When the reaction Ru(tmm)(CO)3 → Ru(tmm)(CO)3* (between the inhibitors; Ru(tmm)(CO)3 = tricarbonyl(trimethylenemethane)ruthenium) at a full inhibitor layer of acetone (bound by acetone → C3H5O* + ½ H2; 4.4 per nm²), less one molecule per cell, on pristine Ru(0001) (1.57 nm² of surface per supercell) is calculated with rev-vdW-DF2//r2SCAN+rVV10 (remark: not checked against measurements; a lower path may exist; the inhibitors move aside, over an unknown barrier; the top may be a constrained point on the way into the layer), the TS energy relative to separated reactants is 0.24 eV and the activation energy from the adsorbed state is 0.90 eV. When the reaction NiCp2 → C10H9Ni* + H* (by C-H scission; NiCp2 = bis(cyclopentadienyl)nickel) at a full inhibitor layer of aniline (bound by aniline → C6H6N* + ½ H2; 5.4 per nm²) on bare Cu(111) (1.48 nm² cell, gas at 10 Pa) is calculated with transition-state theory on r2SCAN+rVV10 (remark: not checked against measurements; a surface atom is drawn up, over an unknown barrier; from a constrained structure, not a true saddle; its electronic state is in doubt; with estimated vibrations), the Arrhenius activation energy of the surface reaction starting from the adsorbed state at 250 °C is 3.04 eV, the log10 of the prefactor of the reaction from the adsorbed state in s⁻¹ at 250 °C is 13.1, the log10[k(250 °C)/s⁻¹] for the adsorbed precursor state reacting is -16.2 and the log10 of the probability of reaction per gas-surface collision at 250 °C is -30.0. We ran r2SCAN+rVV10 on the reaction [C4H10O3Si]H* + Hf(NMe2)4 → [C4H10O3Si]Hf(NMe2)3* + HNMe2 (Hf(NMe2)4 = tetrakis(dimethylamido)hafnium) at a full inhibitor layer of butyltrihydroxysilane (bound by Si(nBu)(OH)3 → SiC4H11O3* + ½ H2; 5.4 per nm²), less one molecule per cell, on bare W(110) (1.48 nm² cell) (remark: not checked against measurements; the reference layer relaxed to a lower form) and found that its TS energy relative to separated reactants is 0.60 eV, its activation energy from the adsorbed state is 1.21 eV, its ΔE_rxn (separated reactants → adsorbed products) is -0.04 eV and its energy of the separated products relative to the separated reactants is 0.07 eV. When the reaction O-H* + HfCp(NMe2)3 → O-Hf(C5H5)(NMe2)2* + HNMe2 (HfCp(NMe2)3 = (cyclopentadienyl)tris(dimethylamido)hafnium) on hydroxylated monoclinic HfO2(-111) surface with 2.3 terminal and 2.3 bridging OH groups per nm² (1.31 nm² supercell, gas pressure 10 Pa) is calculated with transition-state theory on optB88-vdW//r2SCAN+rVV10 (remark: r2SCAN+rVV10 missed its lab check on sticking probabilities; a lower path may exist), the log k_b (base 10, backward reaction, s⁻¹) at 250 °C is 9.4 and the log10 of the probability of reaction per gas-surface collision at 250 °C is 0.0. When dicarbonyl(cyclopentadienyl)(ethyl)ruthenium adsorbed on a full inhibitor layer of acetylacetone (enol) (bound by Hacac → C5H7O2* + ½ H2; 3.4 per nm²) on bare TiN(100) surface (1.78 nm² of surface per supercell) is calculated with rev-vdW-DF2//r2SCAN+rVV10 (remark: not checked against measurements; its electronic state is in doubt), the energy change on adsorption of the intact molecule (negative if bound) is -0.44 eV. When the reaction O-H* + AlH3(NMe3) → O-AlH2(NMe3)* + H2 (AlH3(NMe3) = trihydrido(trimethylamine)aluminium) at a full inhibitor layer of (dimethylamino)trimethylsilane (bound by SiMe3(NMe2) + H* → SiC3H9* + C2H7N; 2.8 per nm²) on a-SiO2 slab with 4.1 surface OH per nm² (1.45 nm² supercell, gas pressure 10 Pa) is calculated with transition-state theory on rev-vdW-DF2//r2SCAN+rVV10 (remark: not checked against measurements; one patch of a glass that a learned potential made; the slab has a lower form; with estimated vibrations), the log10 of the net turnover frequency in s⁻¹ at 150 °C, neglecting competing reactions is -10.7, the log10 of the net turnover frequency in s⁻¹ at 250 °C, neglecting competing reactions is -8.8 and the log10 of the net turnover frequency in s⁻¹ at 350 °C, neglecting competing reactions is -7.6.